DFT results

compound, symmetry, system, functional, remark, largest host-atom relaxation distance [angstrom]
CeC3O6H3, "R3m, #160", "neutral native hydrogen interstitial (H_i), 26-atom cell", PBEsol, -, 0.298
Zr2RuGe2, "P4/mbm, #127", "neutral native ruthenium interstitial (Ru_i), 30-atom cell", r2SCAN, -, 1.137
Cs2KMoF6, "Fm-3m, #225", "neutral native cesium interstitial (Cs_i), 30-atom cell", r2SCAN, -, 0.703
La2PtPdP2, "P-6m2, #187", "neutral hydrogen interstitial (H_i), 24-atom cell", r2SCAN, -, 0.114
RbNaPtF6, "P312, #149", "neutral native fluorine interstitial (F_i), 27-atom cell", r2SCAN, -, 0.628
TaNiSi, "Pnma, #62", "neutral nickel-on-tantalum antisite (Ni_Ta), 24-atom cell", r2SCAN, -, 0.109
NaAgC2, "P4/mmm, #123", "neutral native silver interstitial (Ag_i), 32-atom cell", r2SCAN, -, 1.020
SrGa4O7, "Pmn21, #31", "neutral native strontium interstitial (Sr_i), 48-atom cell", r2SCAN, -, 1.840
La2TiIr4Ge3, "P-4m2, #115", "neutral hydrogen interstitial (H_i), 30-atom cell", r2SCAN, -, 0.113
HfCoSi, "P4/nmm, #129", "neutral native silicon interstitial (Si_i), 24-atom cell", r2SCAN, -, 0.283
MoCrPt14, P4/mmm, "neutral B interstitial, 32-atom cell", r2SCAN, -, 0.147
CaCu2Al, "R-3m, #166", "neutral hydrogen interstitial (H_i), 32-atom cell", r2SCAN, -, 0.164
ordered Sn0.1875Ge0.75Si0.0625, "P3m1, #156", "neutral fluorine interstitial (F_i), 48-atom cell", r2SCAN, -, 0.124
YIn3Te4, R-3m, "neutral In interstitial, 32-atom cell", r2SCAN, -, 0.375
Zr2N, "P-3m1, #164", "neutral carbon interstitial (C_i), 27-atom cell", r2SCAN, -, 2.543
TlMnSbI6, "P312, #149", "neutral lithium interstitial (Li_i), 27-atom cell", r2SCAN, -, 0.245
Ca3Pd2In3Ge, "P31m, #157", "neutral native calcium interstitial (Ca_i), 27-atom cell", r2SCAN, -, 1.710
KMnSbI6, "P312, #149", "neutral antimony-on-iodine antisite (Sb_I), 27-atom cell", PBEsol, -, 0.461
TaWMo2N4, C2, "neutral C interstitial, 24-atom cell", r2SCAN, -, 0.555
Sc4BiSe3, "Pmmm, #47", "neutral native selenium interstitial (Se_i), 32-atom cell", r2SCAN, -, 0.926
ZnO, "R3m, #160", "neutral hydrogen interstitial (H_i), 32-atom cell", r2SCAN, -, 0.612
ordered Si0.5Sn0.375Ge0.125, "P-43m, #215", "neutral hydrogen interstitial (H_i), 32-atom cell", r2SCAN, -, 0.480
MgPbSn4Se6, "P2/m, #10", "neutral oxygen interstitial (O_i), 24-atom cell", r2SCAN, -, 0.440
SrPd4Bi2, "I4/mcm, #140", "neutral hydrogen interstitial (H_i), 28-atom cell", r2SCAN, -, 0.207
Hf2InN, "P63/mmc, #194", "neutral carbon interstitial (C_i), 32-atom cell", r2SCAN, -, 2.222
V5RuGa2, "P-4m2, #115", "neutral oxygen interstitial (O_i), 32-atom cell", r2SCAN, -, 0.204
ScPtZn, "Cmcm, #63", "neutral boron interstitial (B_i), 36-atom cell", r2SCAN, -, 0.232
BaAlGe, "P63/mmc, #194", "neutral native barium interstitial (Ba_i), 48-atom cell", r2SCAN, -, 0.568
Cs2SnHgBr6, Fm-3m, "neutral Sn interstitial, 40-atom cell", r2SCAN, -, 0.805
V3Mn2Al2, "R-3m, #166", "neutral missing aluminum atom (Va_Al), 28-atom cell", r2SCAN, doubtful, 0.167
Y2CN2O2, "P63/mmc, #194", "neutral native oxygen interstitial (O_i), 42-atom cell", HSE06, -, 0.890
ZrTiN, "C2/m, #12", "neutral native nitrogen interstitial (N_i), 36-atom cell", r2SCAN, -, 0.130